Calculated properties

- La4YON4 (R-3m): r2SCAN+rVV10 K0 140 GPa
- orthorhombic Mn2Co2NiGeSb (Pmn2_1): DFT (r2SCAN) K0 145 GPa
- trigonal Sr9O8S (P-3m1): DFT (r2SCAN) K0 86 GPa
- tetragonal Cu3O (copper oxide) (I-4m2): DFT (r2SCAN) K0 98 GPa